Computed values

1. MoRe₆Co in P6̄m2, ε_biax = +1% in the (112̄0) plane: PBE (remark: doubtful: the average over energy may be far from the value at the Fermi level itself, and can even change the other way) N(E) within ~0.2 eV of E_F 0.862 states/eV per atom